Simulation summary

According to r2SCAN, Cd$_2$O$_4$Pd (space group Pbam) has a density of states effective mass for electrons of 3.1 m₀, an effective conduction band density of states (300 K) of 1.4e+20 per cm³, an energy separation between the two lowest conduction bands of 0.00 eV, a m$_h$* of 1.3 m₀, a m*$_{DOS}$,h of 1.4 m₀ and a N$_v$ at 300 K of 4.2e+19 per cm³. According to r2SCAN, Au$_2$In$_4$Y$_3$ (space group C2/m) has an Y 4d electron count per atom (filled states) of 2.0, a normalized first moment of the occupied Y 4d projected density of states about E$_F$ of -2.42 eV, an Au 5d electron count per atom (filled states) of 9.6, a normalized first moment of the occupied Au 5d projected density of states about E$_F$ of -5.07 eV, an In 5s electron count per atom (filled states) of 1.1 and a normalized first moment of the occupied In 5s projected density of states about E$_F$ of -6.38 eV. According to r2SCAN+rVV10, Br$_6$In$_2$Pa (space group P2$_1$/c) has a Br 4p electron count per atom (filled states) of 5.2 and a Br 4p-band center vs. VBM (occupied states) of -3.53 eV. At the r2SCAN level, Ni$_2$PTa (space group Pnma) shows a theoretical band gap of 0.0 eV. According to r2SCAN, Ga$_2$Ni$_2$ScY (space group P$\bar{3}$m1) (remark: metallic, and in good metals electrons carry most of the heat) has a Pugh's ductility index (B/G) of 2.39, a compressional wave velocity of 5.06 km s⁻¹, a shear sound velocity of 2.62 km s⁻¹, a Debye sound velocity v$_D$ of 2.93 km s⁻¹, a Debye temp. of 339 K and a minimum lattice contribution to the thermal conductivity of 0.87 W/m-K. At the r2SCAN+U level, Br$_6$Fr$_2$U (space group Fm$\bar{3}$m) shows a N$_v$ at 300 K of 1.8e+20 per cm³, a spacing between the uppermost valence band and the next one of like spin of 0.00 eV and an E$_{VBM}$ − E$_{VBM}$(opposite spin) of 0.91 eV. At the r2SCAN level, CdZn(SCN)4 (space group I-4) shows a bulk modulus K of 9 GPa. According to r2SCAN, Ga$_2$NiTi$_2$ (space group P4/mbm) has an imaginary dielectric function ε$_2$ (interband only) at 0.5 eV of 33, an imaginary dielectric function ε$_2$ (interband only) at 0.75 eV of 36, an imaginary dielectric function ε$_2$ (interband only) at 1 eV of 36, an imaginary dielectric function ε$_2$ (interband only) at 1.25 eV of 29, an imaginary dielectric function ε$_2$ (interband only) at 1.5 eV of 27 and an imaginary dielectric function ε$_2$ (interband only) at 2 eV of 28. According to r2SCAN, Al$_3$RhTa$_2$ (space group P6$_3$/mmc) has an electric field gradient V$_{zz}$ at Al of -1.14 ×10²¹ V/m², an asymmetry parameter of the electric field gradient at Al of 0.21, an unsigned quadrupole coupling constant (QCC) of Al of 4.04 MHz and a highest Al NQR frequency of 1.20 MHz. At the r2SCAN+rVV10 level, C$_9$H$_3$Co$_2$FO$_6$ (space group C2/c) shows a Pugh's ductility index (B/G) of 2.73, a compressional wave velocity of 5.46 km s⁻¹, a shear sound velocity of 2.71 km s⁻¹, a Debye sound velocity v$_D$ of 3.04 km s⁻¹, a Debye temp. of 411 K and a minimum lattice contribution to the thermal conductivity of 1.2 W/m-K. According to r2SCAN, AlGe$_3$Pd$_4$Y$_2$ (space group P$\bar{4}$m2) has a V/N of 18 Å^3/atom. At the r2SCAN level, CoInRhZr (space group F$\bar{4}$3m) shows a partial DOS of Zr 4d states at E$_F$ per eV and Zr atom of 0.39, a partial DOS of Co 3d states at E$_F$ per eV and Co atom of 0.22, a partial DOS of Rh 4d states at E$_F$ per eV and Rh atom of 0.29, a partial DOS of In 5s states at E$_F$ per eV and In atom of 0.017 and a partial DOS of In 5p states at E$_F$ per eV and In atom of 0.21.